| Crystal | Symmetry | System | Theory | Result |
|---|---|---|---|---|
| CuGa5 | I4/mcm | Co substituting for Cu, 1 in 4 | LAK | D(E) averaged from about 0.4 eV below to about 0.4 eV above EF 0.229 states/eV per atom |
| Heusler Co2FeGe | #225 | Al_Co, 1 in 16 | DFT-r2SCAN | D(E) averaged from about 0.4 eV below to about 0.4 eV above EF 0.398 states/eV per atom; spin polarisation near the Fermi level -29.17 %; total spin magnetic moment of the cell 47.77 Bohr magnetons; maximum site-projected spin moment 3.191 Bohr magnetons |
| CoRu5Ta2 | #123 | Nb_Ta (next to 4 Co and 8 Ru), 12.5% Nb | HSEsol | D(E) averaged from about 0.4 eV below to about 0.4 eV above EF 0.805 states/eV per atom |
| Mg15Si | #187 | V_Mg^{×} (site 5 of 5), 48-atom cell | HSE03 | D(E) averaged from about 0.4 eV below to about 0.4 eV above EF 0.362 states/eV per atom |
| PtSiTi | #186 | - | r2SCAN+SOC | D(E) averaged from about 0.4 eV below to about 0.4 eV above EF 0.394 states/eV per atom |
| Zr6NbRh5 | C2/m | Ti substituting for Zr (next to 2 Nb and 6 Rh), 1 in 12 | optB88-vdW | D(E) averaged from about 0.4 eV below to about 0.4 eV above EF 0.789 states/eV per atom |
| Sc4PSe2S | P2/m | Cl substituting for S, 1 in 4 | DFT-HSE06 | D(E) averaged from about 0.4 eV below to about 0.4 eV above EF 0.365 states/eV per atom |
| Ag2GeTe4Zn | #121 | - | optPBE-vdW | D(E) averaged from about 0.4 eV below to about 0.4 eV above EF 0.218 states/eV per atom |